First-principles data

At the HSE06 level, V_O near the a-ZrO₂/a-Al₂O₃ interface (mixed Al/Zr coordination (3 Al, 1 Zr), 2.0 Å inside a-Al₂O₃ from interface 2, E_F at the top of the a-ZrO₂ valence band, μ set by molecular O₂) (remark: one site in one model; includes a wider rearrangement of the stack; not converged with the cell's size; not checked against measurements) shows a formation energy (q = +1) of 2.70 eV. At the ωB97M-V/SMD//B3LYP-D4 level, the aqueous cleavage of the Si-O bond of Si(OSiH3)2(OH)-OSiH3 (a cluster model of SiO2) by water (helped by NH3) (3 further explicit waters, etchant at 1 mol/L, associative path) (remark: this method missed its lab check) shows an electronic energy of the entrance-channel complex relative to the separated-reactant asymptote of -53.6 kJ mol⁻¹, an electronic energy change from the isolated reactants to the first TS (silicon–oxygen bond formation and hydrogen transfer) of -14.9 kJ mol⁻¹, a relative electronic energy of the adduct intermediate (separated reactants set to zero) of -54.4 kJ mol⁻¹, an electronic energy of the silicon–oxygen bond cleavage transition state (TS2) referenced to the infinitely separated reactants of -19.8 kJ mol⁻¹ and a ΔE_el(separated reactants → product complex) of -53.6 kJ mol⁻¹. At the DD-PBE0 on r2SCAN geometries level, ruthenium interstitial in amorphous Al₂SiO₅ (q = -1, midgap Fermi level, mean over the most stable site in each supercell) (remark: not checked against measurements; a learned potential made the glass) shows an insertion energy relative to an isolated Ru atom of 0.12 eV. At the r2SCAN+rVV10 level, single Rh atom on defective monolayer h-BN (divacancy, free-standing) (remark: this method missed its lab check) shows an E_sheet + E_free atom − E_sheet+atom at the most stable site of 7.76 eV, an energy at the penetration transition state, referenced to the free atom of -7.05 eV, an energy at the most stable site relative to bulk Rh of -1.98 eV, a formation energy of the pass-through transition state, referenced to bulk Rh of -1.26 eV, a most favourable site energy, adatom on the perfect sheet taken as zero of -6.76 eV and a ΔE_TS for passing through the sheet (ref. adatom on pristine sheet) of -6.05 eV. At the scalar-relativistic r2SCAN level, an isolated pair of neutral Cl and Cr atoms (lowest electronic state found, spin-unrestricted) shows a difference between the numbers of majority- and minority-spin electrons at 0.5 Å of 1, a difference between the numbers of majority- and minority-spin electrons at 0.6 Å of 1, a difference between the numbers of majority- and minority-spin electrons at 0.7 Å of 1, a difference between the numbers of majority- and minority-spin electrons at 0.8 Å of 3, a difference between the numbers of majority- and minority-spin electrons at 0.9 Å of 3 and a difference between the numbers of majority- and minority-spin electrons at 1 Å of 3. According to scalar-relativistic r2SCAN, an isolated system of one neutral beryllium atom and one neutral chlorine atom (spin-polarized (unrestricted), lowest state found) has a total spin squared ⟨S²⟩ at an interatomic distance of 0.7 Å of 0.75, a total spin squared ⟨S²⟩ at an interatomic distance of 0.8 Å of 0.75, a total spin squared ⟨S²⟩ at an interatomic distance of 0.9 Å of 0.75, a total spin squared ⟨S²⟩ at an interatomic distance of 1 Å of 0.75, a total spin squared ⟨S²⟩ at an interatomic distance of 1.1 Å of 0.75 and a total spin squared ⟨S²⟩ at an interatomic distance of 1.2 Å of 0.75. According to r2SCAN with HSE06 band edges, the point defect Asᵢ in zinc blende CdS (remark: a lower state may be missing; the guest may have taken a host atom's site) has a (0/1-) defect level above the top of the valence band of 1.90 eV and a (0/1-) defect level below the bottom of the conduction band of 0.21 eV. According to ωB97X-D3(BJ), gaseous MoO2ClI⁺ (doublet, cation of: chloroiododioxomolybdenum) has a distance between the central Mo atom and a coordinating O atom of 1.649 Å, an internuclear separation R(Mo–Cl) of 2.203 Å, an internuclear separation R(Mo–I) of 2.729 Å, a ∠Cl–Mo–I of 116 °, a ∠Cl–Mo–O of 113 ° and a smallest I–Mo–O valence angle of 101 °. According to HISS, the In_Hf–v_O center in monoclinic HfO₂ (oxygen site having 3 hafnium neighbours, mean distance 2.08 Å, excess of spin-up over spin-down worth 0 μB at charge -1 and 1 μB at charge -2) (remark: the host also self-traps holes; such values missed their lab check) has a classical (Franck-Condon) emission energy for radiative hole capture at charge -2 of 5.27 eV. At the LAK + defect scattering theory level, the point defect Bᵢ in NiSi (Pnma, No. 62) (remark: not checked against measurements) shows a Δρ_0,avg/c in the dilute limit of 12.1 μΩ cm per at.%. At the r²SCAN level, one H substituting for O in amorphous In-Ga-Zn oxide (In:Ga:Zn = 4:1:1) (one H–Ga bond (1.65 Å) and one H–In bond (2.09 Å), first O neighbour of H at 2.64 Å, defect in the +1 charge state) (remark: a learned potential made the glass; this method's wavenumbers just missed their lab check) shows a highest harmonic vibrational frequency of H of 1566 cm-1 and a Bader net charge on hydrogen of -0.48 e. At the HSE06 level, a Si vacancy near the interface of SiO2 on the polar faces of 4H-SiC (model 4) (3.8 Å into the 4H-SiC from interface 2, the C face, (000-1), of 4H-SiC against SiO2, at a site bonded to 4 C) (remark: one site in one model) shows a total spin magnetization in charge state -4 of 0.00 μB and a shortest distance between C atoms on opposite sides of the vacancy, charge state -4 of 3.36 Å. According to r²SCAN, an O atom (bonded to 2 Ga and 1 Zn; 2.53 Å from the defect) at an O vacancy holding two H (charge 0; as two H on metals; the missing O was bonded to 2 Ga and 2 Zn; nearest metals Ga at 1.9 Å, Zn at 2.3 Å, Zn at 2.7 Å, Zn at 3.0 Å and Ga at 3.0 Å) in amorphous oxide of Ga and Zn in the atomic ratio 1:1 (remark: not checked against measurements; a learned potential made the glass; with the core hole its sign may differ) has an O 1s XPS binding energy shift (initial-state approximation) referenced to the mean of all O sites in the defect-free film of -0.07 eV and an initial-state ΔBE(O 1s) vs. the same atom without the defect of -0.45 eV. At the HSE06-D3(BJ) on r2SCAN+rVV10 geometries level, the MoS₂/Ga₂S₃ heterobilayer with polar α-In₂Se₃-type Ga₂S₃ ((2×2)/(√3×√3)R30° supercell, polar layer strained to match, polarization pointing toward MoS₂ on its tetrahedral side) (remark: not checked against measurements) shows an electrostatic potential jump across the slab, top minus bottom vacuum of 1.552 V. According to detailed balance with unit sticking on rev-vdW-DF2, adsorbed SiBrI₃ on Si-terminated NbSi₂(101̄2) (remark: this method missed its lab check on binding energies) has a log10 of the desorption rate constant in s⁻¹ at 200 °C of 8.3, a log10 of the desorption rate constant in s⁻¹ at 300 °C of 9.8 and a log10 of the desorption rate constant in s⁻¹ at 400 °C of 10.8. At the PBEsol (partly with r2SCAN force constants) + T-matrix and Boltzmann transport level, the point defect Niᵢ in wurtzite GaN (charge state +2, 2 unpaired electrons, free-carrier scattering neglected, directionally averaged) (remark: the same calculation in r2SCAN missed its lab check on dopants that give free carriers; the defect's scattering is probably a little low; leaves out scattering by the defect's spin or reorientation) shows a defect concentration at which κ_latt(300 K) is 10% below its defect-free value of 5.5e+18 cm^-3 and a defect concentration at which κ_latt(300 K) is 50% below its defect-free value of 8.3e+19 cm^-3. According to PBE0-D3(BJ)//ωB97X-D3(BJ), the gas-phase dissociative electron attachment e⁻ + MoMeCl4 → MoCl4 + CH3⁻ (remark: not checked against measurements) has a 0 K thermochemical limit for the reaction of 1.03 eV. At the PBEsol level, a pseudomorphic Fe overlayer on Ru(0001) (remark: the same calculation in r2SCAN+rVV10 missed its lab check on wetting) shows a differential formation energy per atom of monolayer 1, unstrained bulk metal reference (wetting if negative) of 0.21 eV, a Δγ for the first monolayer, bulk-metal reference of 0.53 J m-2, a monolayer binding energy per adatom, relative to atoms in vacuum, for the first ML (> 0 if bound) of 5.45 eV and a subsurface burial energy of the first monolayer, per atom (negative if burial is favored) of 0.07 eV. At the RPBE//rev-vdW-DF2 level, the surface reaction MoF₅(ads) + B(ads) → MoF₄(ads) + BF(ads) on Mo(110) (remark: this method puts whole depositions too far uphill) shows a ΔE_rxn (species adsorbed separately) of -1.00 eV. At the rev-vdW-DF2 level, HCN adsorbed on Si-terminated Mo3Si(110) (remark: this method missed its lab check) shows an adsorption energy (negative values indicate binding) of -1.54 eV and a formation energy (gas-phase references: CH₄, NH₃, H₂) of 1.67 eV. According to r2SCAN-D4//ωB97X-D3(BJ), the gas-phase ion-pair formation e⁻ + RhO(OH) → RhO⁺ + OH⁻ + e⁻ (remark: not checked against measurements) has a 0 K thermochemical limit for the reaction of 10.51 eV. At the r²SCAN level, interstitial H next to interstitial O in bixbyite In2O3 (Ia-3) (in its lowest form at each charge) (remark: the pair may not be bound; one charge would lose its carrier to a band; not checked against measurements) shows a (2+/1+) defect level above the top of the valence band of -0.12 eV, a ∂(ε(+2/+1) − E_VBM)/∂P of -14 meV/GPa and a pressure coefficient of the energy separation from the (+2/+1) level up to the CBM of 48 meV/GPa. According to HSE06, Ni3Ti-type HfPd₃ (structure optimized with r2SCAN) has a Sharvin conductance per unit area through the (0001) plane of 0.259 ×10¹⁵ S/m², a Sharvin conductance per unit area through the (101̄0) plane of 0.185 ×10¹⁵ S/m², a Sharvin conductance per unit area through the (112̄0) plane of 0.182 ×10¹⁵ S/m² and a Sharvin conductance per unit area through the (101̄1) plane of 0.194 ×10¹⁵ S/m². According to HSE06-D3(BJ)//r2SCAN+rVV10, the reaction Hf(MeCp)2Me(OMe) → Hf(MeCp)2(OMe)* + Me* (Hf(MeCp)2Me(OMe) = methoxo(methyl)bis(methylcyclopentadienyl)hafnium) on amorphous TiO₂ surface bearing 4.1 OH groups per nm² (lateral cell area: 1.46 nm²) (remark: r2SCAN+rVV10 missed its lab check on barriers; a lower path may exist; one patch of a glass that a learned potential made; the saddle covers only part of the step) has a surface reaction barrier starting from the adsorbed state of 0.98 eV and an energy of the transition state with respect to the separated reactants of -0.81 eV. At the HSE06 on r2SCAN+rVV10 geometries level, defective monoclinic Hf₀.₅Zr₀.₅O₂ (P21/c) containing non-charge-compensated O vacancies, 1.56% of O sites (epitaxially strained to the (001) plane of the polar phase at -2% biaxial strain, in its own lowest-energy orientation, single Hf₁₆Zr₁₆O₆₃ SQS) (remark: not checked against measurements) shows a HOMO energy relative to the polar Pca2_1 film, anion-aligned of -0.01 eV and a conduction-band offset relative to the polar Pca21 film (anion-aligned) of -0.10 eV. According to scalar-relativistic MP2, an isolated system of one neutral scandium atom and one neutral titanium atom (energies in the center-of-mass system, collision at zero impact parameter, lowest state found) (remark: not checked against measurements) has a classical turning point at 30 eV of 1.182 Å, a classical turning point at 100 eV of 0.923 Å, a classical turning point at 300 eV of 0.703 Å, a classical turning point at 1000 eV of 0.486 Å and a classical turning point at 3000 eV of 0.3247 Å. At the B3LYP-D4/C-PCM level, the aqueous cleavage of the Si-Ge bond of SiH(GeH3)(SiH3)-GeH3 (a cluster model of SiGe) by HF (3 further explicit waters, etchant at 1 mol/L, associative path) (remark: this method missed its lab check; ωB97M-V's barriers for Ge and SiGe are far above those from measured etch rates) shows a free energy rise between the two structures that determine the ωB97M-V barrier (25 °C) of 121.5 kJ mol⁻¹. At the LDA on rescaled PBEsol geometries level, the close-packed step with a triangular microfacet (type B) between (111) terraces of NiSi₂ (CaF2 structure, single-trilayer step on unreconstructed (110) vicinal, complete Si/Ni/Si terraces of width 4.4 Å, minimum-energy PBEsol edge termination at the center of the chemical potential window, 6-coordinate Ni as its least coordinated site, stoichiometry preserved) (remark: the same calculation in r2SCAN+rVV10 missed its lab check) shows a step energy per repeat unit along the edge of 442 meV and a formation energy per unit length of step edge of 116.6 meV/Å. At the optB88-vdW//rev-vdW-DF2 level, the surface reaction CH₃CH₂C_ads → CH₃CHC_ads + H_ads on single-crystal Pt(111) (remark: the same calculation in rev-vdW-DF2 missed its lab check) shows a reaction barrier measured from the adsorbed reactant of 1.08 eV. At the r2SCAN+rVV10 level, an unsupported (101) nanosheet comprising 6 cationic layers of t-ZrO₂ (P42/nmc) (indexed with a = 3.6 Å, b = 3.6 Å, c = 5.2 Å, clean slab, 1 Zr replaced by Sr in the middle layers, with 1 O vacancy, per 45 Å² cell) (remark: not checked against measurements; the doped film is only metastable) shows an energy of solution of rock-salt SrO with formation of monoclinic ZrO₂ of 0.267 eV per Sr and an absolute difference in vacuum-level step between the doped and undoped films of 0.15 eV. At the r2SCAN with HSE06 band edges level, the point defect Crᵢ in ZnInGaO₄ (R3m, No. 160) (Δμ_i = 0 for all elements, relative to the elemental phases) (remark: a lower state may be missing; an unsure finite-size correction; not checked against measurements) shows a formation energy with the Fermi level at midgap of -1.46 eV and a favored charge state for the Fermi level at the gap center of 3 e. According to scalar-relativistic MP2, an isolated pair of neutral Fe and Sr atoms (lowest electronic state found, relative to the separate atoms) (remark: not checked against measurements; less sure, as one determinant describes the pair poorly; far from CCSD(T), as second order isn't enough) has a pair potential V(r) at r = 1.6 Å of 3.983 eV and a pair potential V(r) at r = 1.8 Å of 1.482 eV.